Calculated properties

monoclinic MoWGe2Si2 (space group C2/m), (100) surface, 16.0 Å thick film by r²SCAN -> average DOS within approximately ±0.2 eV of the Fermi level 0.292 states/eV per atom
AgCu (space group P3m1), (11-20) surface, 5.5 Å film by LDA -> average DOS within approximately ±0.2 eV of the Fermi level 0.359 states/eV per atom
WNbO4, thin (100)-oriented layer, ~11 Å thick ({110} of the parent tetragonal lattice) by GGA-PBE -> average DOS within approximately ±0.2 eV of the Fermi level 0.483 states/eV per atom
gamma′-GaNi3, (111) surface, 6.2 Å thick film by GGA-PBE -> average DOS within approximately ±0.2 eV of the Fermi level 1.081 states/eV per atom, near-EF spin polarization -49.57 %, maximum spin magnetic moment on a single atom 0.348 Bohr magnetons
orthorhombic NiIrGe2 (space group Pmn2_1), (100) surface, 3.6 Å thick film by GGA-PBE -> average DOS within approximately ±0.2 eV of the Fermi level 0.743 states/eV per atom
rhombohedral NbTaCN (space group R3m), (11-20) surface, 9.5 Å thick film by optB88-vdW -> average DOS within approximately ±0.2 eV of the Fermi level 0.467 states/eV per atom
AgAl3 (space group C2/m), (010) surface, 5.9 Å film by GGA-PBE -> average DOS within approximately ±0.2 eV of the Fermi level 0.615 states/eV per atom
NaCl-type ScC, (001) surface, 9.3 Å thick film by r²SCAN -> average DOS within approximately ±0.2 eV of the Fermi level 0.772 states/eV per atom
IrNiSi2 (space group Pmm2), (110) surface, 4.5 Å film by GGA-PBE -> average DOS within approximately ±0.2 eV of the Fermi level 0.554 states/eV per atom
TiCoNi2Al2 (space group Amm2), (010) surface, 8.3 Å film by LDA -> average DOS within approximately ±0.2 eV of the Fermi level 0.570 states/eV per atom
fluorite-type Ga2Au, (111) surface, 14.1 Å thick film by GGA-PBEsol -> average DOS within approximately ±0.2 eV of the Fermi level 0.379 states/eV per atom
trigonal Al2MgSi2 (space group P-3m1) by LDA -> average DOS within approximately ±0.2 eV of the Fermi level 0.193 states/eV per atom
cubic CoTi (space group Pm-3m), (110) surface, 8.3 Å thick film by GGA-PBEsol (remark: doubtful) -> average DOS within approximately ±0.2 eV of the Fermi level 0.858 states/eV per atom, near-EF spin polarization 4.24 %, maximum spin magnetic moment on a single atom 0.246 Bohr magnetons
monoclinic Zr2SiGe (space group P2_1/m), (010) surface, 5.8 Å thick film by rev-vdW-DF2 -> average DOS within approximately ±0.2 eV of the Fermi level 0.430 states/eV per atom
trigonal Ta2ZrC3 (space group P-3m1), (10-10) surface, 8.3 Å thick film by GGA-PBE -> average DOS within approximately ±0.2 eV of the Fermi level 0.336 states/eV per atom
rhombohedral ZrHfSe4 (space group R-3m), (11-20) surface, 5.0 Å thick film by r²SCAN (remark: doubtful) -> average DOS within approximately ±0.2 eV of the Fermi level 0.119 states/eV per atom